r2SCAN meta-GGA predicts that RbCuSe in P4/nmm has a formation energy of -0.69 eV per atom.

r2SCAN meta-GGA gives Co1 Lu1 Si1 in Pnma a formation energy of -0.71 eV per atom.

r2SCAN meta-GGA gives Mo1 O4 Sc1 in C2/m an electronic permittivity of 6.47, a lowest optical vibration at Γ of 39 cm⁻¹, a highest vibration at Γ, with the longitudinal shift of 871 cm⁻¹ and a mean frequency of the polar vibrations of 45 cm⁻¹.

r2SCAN meta-GGA gives Al3 Li1 in I4/mmm a width of the hyperbolic range of photon energy of 0.00 eV, a chroma C* of 3, a lightness L* of 91, a redness a* of -2, a yellowness b* of -2 and a least plasma energy over polarisations of 7.17 eV.

r2SCAN meta-GGA predicts that Hf2 N1 Sc1 in P6_3/mmc has a formation energy of -0.94 eV per atom.

DFT (PBEsol) predicts that Bi1 Ca1 Tb1 Te1 in P4/mmm has a volume of 30.6 Å³ per atom.

DFT (PBEsol) predicts that K1 P1 Ru1 in P4/nmm has a rise of the phonon-limited resistivity with temperature at 300 K of 0.39 % per K.

r2SCAN meta-GGA predicts that Bi3 Cs1 Te1 Zr3 in R-3m has a formation energy of -0.60 eV per atom.